HgCaBaSb₂ [Cmc2₁, No. 36] / PBE0 / theoretical band gap 1.20 eV
Sc2CSe [P63/mmc] / DFT-PBEsol / volume 15.9 Å³/atom
ordered GaP₀.₂As₀.₆Sb₀.₂ [R3m, No. 160] / DFT (r2SCAN) / lowest optical phonon at the zone centre (negative if imaginary) 40.62 cm⁻¹ / mean lattice thermal conductivity at 300 K 22.92 W/(m K) / lattice thermal conductivity across the c axis at 300 K 26.53 W/(m K) / mean lattice thermal conductivity at 300 K with a single isotope of each element 23.44 W/(m K)
In₃Ir₂Sc₃ [P6̄2m, No. 189], at the lattice parameters of Ti₃Ir₂In₃ / DFT (r2SCAN) / density of states within about 0.2 eV of the Fermi level 0.565 states/eV per atom
ordered LaTa₀.₅Nb₀.₅O₄ [Cm, No. 8] / SevenNet-0 (machine-learned potential) / transverse speed of sound in a polycrystal 2.866 km/s / elastic Debye temperature 393.7 K
CaY2SnO6 [R3], +1.5% biaxial strain in the (10-10) plane / B3PW91 / theoretical smallest direct gap 5.651 eV
Ga₂O₃ (gallium oxide) [R3̄, No. 148] / DFT (r2SCAN) / lowest optical phonon at the zone centre (negative if imaginary) 135.0 cm⁻¹ / mean lattice thermal conductivity at 300 K 7.564 W/(m K) / lattice thermal conductivity across the c axis at 300 K 8.246 W/(m K) / lattice thermal conductivity along the c axis at 300 K 6.199 W/(m K) / mean lattice thermal conductivity at 300 K with a single isotope of each element 7.589 W/(m K) [measured: Ga2O3 (β, C2/m): thermal conductivity 21 W/(m K)]
Bi₂Sn₂S₅ [Cm, No. 8] / DFT-PBEsol / formation energy -0.40 eV/atom
InCo₃Mn₂ [Cmmm, No. 65] / AM05 / density of states within about 0.2 eV of the Fermi level 0.898 states/eV per atom / spin polarisation near the Fermi level 23.44 % / largest spin moment on one atom 3.024 μB
Rb2Zn2OS2 [C2/m] / hybrid DFT (HSE06) / formation energy -1.24 eV/atom
ordered BaMg₀.₅Cd₀.₅ZnSe₃ [C2/m, No. 12] / DFT-PBEsol / bulk modulus 32 GPa
BF₂ [P2₁/c, No. 14] / rVV10 / lowest optical phonon at the zone centre (negative if imaginary) 42.73 cm⁻¹
V₂TaSiC₄ [P3m1, No. 156] / DFT (r2SCAN) / volume 11.8 Å³/atom
Pt₂MnTi [I4/mmm, No. 139] / hybrid DFT (HSE06) (remark: without LO-TO splitting) / highest zone-center phonon 273 cm-1
Pt3Rh [P63/mmc] / r²SCAN+SOC / formation energy 0.05 eV/atom
AlNaPH [P6₃mc, No. 186], at 2.5 GPa / r²SCAN0 / theoretical band gap 3.99 eV
AgZr₂Sc₂ [I4/mmm, No. 139] / DFT (r2SCAN) / volume 22.1 Å³/atom
CaLa2Zn [P4/mmm], +0.8% biaxial strain in the (100) plane / hybrid DFT (HSE06) (remark: without LO-TO splitting) / highest zone-center phonon 138 cm-1
MgGa2HfO6 [R3] / DFT-PBEsol / electron effective mass 0.36 m_e
PtLa₂Ba [R3m, No. 160] / hybrid DFT (HSE06) / volume 42.1 Å³/atom
PtScP [P6̄m2, No. 187] / DFT-PBEsol / volume 16.5 Å³/atom
ordered Sc₀.₇₅In₀.₂₅N [Pm3̄m, No. 221], at 6 GPa / DFT (r2SCAN) / theoretical smallest direct gap 1.095 eV
Ti₂Si₃C₅ [Imm2, No. 44] / DFT-PBEsol (remark: doubtful) / hole mass (harmonic mean over directions) 0.811 m_e
Cs2Al2As2S [C2/m], on the lattice of Cs2Al2P2S / DFT (r2SCAN) / lowest optical phonon at the zone centre (negative if imaginary) 55.25 cm⁻¹ / mean electronic relative permittivity 5.646 / long-wavelength refractive index (mean over directions) 2.376
LiAlS2 [R-3m] / AM05 / electron effective mass 0.51 m_e
PtMgAs [F4̄3m, No. 216] / DFT-PBEsol / formation energy -0.59 eV/atom
BiYO₃ [R3c, No. 161] / DFT (r2SCAN) / static dielectric constant 24.1
Mg2Cd3Se5 [R-3m] / hybrid DFT (HSE06) / volume 22.0 Å³/atom
KRbAl2Te4 [P2/m] / DFT (LDA) (remark: without LO-TO splitting) / highest zone-center phonon 369 cm-1
ZnCuCa₂O₄ [P4/mmm, No. 123] / SevenNet-l3i5 (machine-learned potential) / lowest optical phonon at the zone centre (negative if imaginary) -106.9 cm⁻¹
CaZr2Ir2 [I4/mmm] / rev-vdW-DF2 / density of states within about 0.2 eV of the Fermi level 0.714 states/eV per atom
1T-titanium diselenide [P3̄m1, No. 164] / DFT (LDA) / density of states within about 0.2 eV of the Fermi level 0.342 states/eV per atom / mean Fermi velocity 4.445 10⁵ m/s